{"formula": "CoNiCuAl2", "sg": "P3m1", "xc": "r²SCAN", "density of electronic states g(E) within roughly 0.2 eV on either side of the Fermi level [states/eV per atom]": 0.539}